First-principles data

formula	space group	functional	remark	ω_max(Γ) [cm-1]
tetragonal Ga4P2AsSb	No. 82	PBEsol	without LO-TO splitting	356